Calculated properties

[PBEsol] ZrWN (space group P3m1) (remark: doubtful): phonon resistivity ρph perpendicular to c at T = 300 K = 20.80 uOhm cm, c-axis resistivity due to electron-phonon scattering at 300 K = 15.92 uOhm cm, λep = 0.424, mean free path of electrons at 300 K = 7.265 nm